{"formula": "YAl11", "sg": "I41/amd", "xc": "DFT-r2SCAN", "hyperbolic window width [eV]": 0.00, "mean interband ε″ (800–2500 nm)": 120}
{"formula": "tetragonal Cu4Sb", "sg": "No. 87", "xc": "DFT-r2SCAN", "hyperbolic window width [eV]": 0.00, "mean interband ε″ (800–2500 nm)": 31}
{"formula": "PdPt5Bi", "sg": "P4/mmm", "xc": "DFT-r2SCAN", "hyperbolic window width [eV]": 0.00, "mean interband ε″ (800–2500 nm)": 60}
{"formula": "orthorhombic SnGa3Mg3", "sg": "No. 65", "xc": "DFT-r2SCAN", "hyperbolic window width [eV]": 0.00, "mean interband ε″ (800–2500 nm)": 95}